First-principles data

PBEsol run on manganese at a Σ3 (112)[1-10] symmetrical tilt grain boundary in face-centered cubic iridium, substitutional solute on the Ir site, 2.76 atoms nm⁻² finished: m_Mn, magnetic moment of the Mn solute = 2.62 Bohr magnetons